Crystal, Case, Method, C_Q(⁷³Ge) [MHz], EFG asymmetry parameter η, Voronoi spin population of the atom [electrons], Spin-up minus spin-down s occupation in the atom's PAW sphere [electrons], p-projected spin magnetization within the atom's PAW sphere [electrons], Integrated d spin density inside the atomic PAW sphere [electrons]
argutite (GeO₂), "oxygen divacancy (VO–VO), charge +1, spin 1/2, about C2h symmetry, nucleus: Ge with 4 O at 1.86 to 1.97 Å, with the most spin, mean of 2 alike", HSE06, 57.7, 0.50, 0.266, 0.160, 0.054, 0.005